With r2SCAN+rVV10, we obtain for a-C–H (53 at.% C and 47 at.% H, mass density 2.086 g cm⁻³) (remark: a learned potential made the glass) an elastic modulus of 223.401 GPa, an average atomic coordination of 3.671, an average bond length of 1.501 Å, a ΔE_form of 0.133 eV atom⁻¹ and a pressure of 16.450 GPa.